Crystal	Space group	Case	Method	Result	experiment
Sc$_{3}$CoGa$_{3}$Ge$_{2}$	P$\bar{6}$2m, no. 189	+1.5% uniaxial strain parallel to [1$\bar{1}$00]	r2SCAN meta-GGA	lattice constant a 6.699 Å; lattice constant c 3.924 Å; density 6.024 g/cm³; mean distance to the nearest neighbour 2.572 Å; shortest distance from Sc to its first shell of neighbours 2.636 Å; longest distance from Sc to its first shell of neighbours 3.167 Å	-
Co$_{2}$Ga$_{2}$Ge	P$\bar{3}$m1, no. 164	-	r2SCAN meta-GGA	lattice constant a 3.952 Å; lattice constant c 4.908 Å; density 8.253 g/cm³; mean distance to the nearest neighbour 2.402 Å; shortest distance from Ge to its first shell of neighbours 2.379 Å; longest distance from Ge to its first shell of neighbours 2.379 Å	-
Ge$_{7}$Si	Cm, no. 8	+2.25% uniaxial strain parallel to [100]	r2SCAN meta-GGA	lattice constant a 13.52 Å; lattice constant b 3.984 Å; lattice constant c 6.878 Å; density 4.890 g/cm³; mean distance to the nearest neighbour 2.438 Å; shortest distance from Si to its first shell of neighbours 2.418 Å	-
β-cristobalite SiO$_{2}$	Fd$\bar{3}$m, no. 227	+4.5% uniaxial strain parallel to [111]	r2SCAN meta-GGA	lattice constant a 7.459 Å; density 1.927 g/cm³; mean distance to the nearest neighbour 1.613 Å; shortest distance from O to its first shell of neighbours 1.608 Å; longest distance from O to its first shell of neighbours 1.638 Å; mean transverse strain -1.160 %	unstrained SiO2 (β-cristobalite, Fd-3m): a = 7.09 Å (high-temperature phase), density 2.2 g/cm³ (high-temperature form)
Pd$_{8}$Ge	I4/mmm, no. 139	-	r2SCAN meta-GGA	lattice constant a 8.232 Å; lattice constant c 3.933 Å; density 11.51 g/cm³; mean distance to the nearest neighbour 2.711 Å	-
CoPt$_{2}$Ni$_{9}$	P$\bar{3}$m1, no. 164	-	DFT (PBEsol)	lattice constant a 5.038 Å; lattice constant c 6.159 Å; density 11.99 g/cm³; mean distance to the nearest neighbour 2.480 Å; shortest distance from Co to its first shell of neighbours 2.465 Å; longest distance from Co to its first shell of neighbours 2.519 Å	-
ZrPt$_{6}$Cu	P4/mmm, no. 123	8 GPa	r2SCAN meta-GGA	lattice constant a 3.921 Å; lattice constant c 7.760 Å; density 18.45 g/cm³; mean distance to the nearest neighbour 2.731 Å; shortest distance from Cu to its first shell of neighbours 2.718 Å; longest distance from Cu to its first shell of neighbours 2.773 Å	-
Y$_{2}$CoPdSi$_{2}$	Pmmn, no. 59	-	DFT (PBE)	lattice constant a 4.177 Å; lattice constant b 13.94 Å; lattice constant c 7.367 Å	-
WPt5Pd2	Fmmm	-	DFT (PBEsol)	lattice constant a 5.542 Å; lattice constant b 7.774 Å; lattice constant c 11.02 Å; density 19.20 g/cm³; mean distance to the nearest neighbour 2.720 Å	-
Tl$_{4}$Se$_{5}$Te	I4/m, no. 87	-	r2SCAN meta-GGA	lattice constant a 9.740 Å; lattice constant c 5.935 Å; density 7.905 g/cm³; mean distance to the nearest neighbour 2.914 Å; shortest distance from Tl to its first shell of neighbours 2.978 Å; longest distance from Tl to its first shell of neighbours 3.234 Å	-
Cd$_{3}$Hg$_{2}$Se$_{5}$	Imm2, no. 44	-	HSE06 hybrid DFT	lattice constant a 4.361 Å; lattice constant b 21.80 Å; lattice constant c 6.154 Å; density 6.435 g/cm³; mean distance to the nearest neighbour 2.665 Å	-
Ga$_{4}$Al$_{2}$As$_{3}$Sb$_{3}$	P3m1, no. 156	(0001) in-plane biaxial strain of +3%	r2SCAN meta-GGA	lattice constant a 4.310 Å; lattice constant c 20.25 Å; density 4.706 g/cm³; mean distance to the nearest neighbour 2.546 Å; shortest distance from Ga to its first shell of neighbours 2.457 Å; longest distance from Ga to its first shell of neighbours 2.658 Å	-